{"formula": "Mg2Cu3Au", "sg": "R-3m", "xc": "PBE", "heat of formation [eV atom⁻¹]": -0.22}